First-principles data

tetragonal Ca2Sb2Zn (space group I-42d, no. 122), (110) facet by r2SCAN+rVV10 → surface energy 0.77 J m⁻²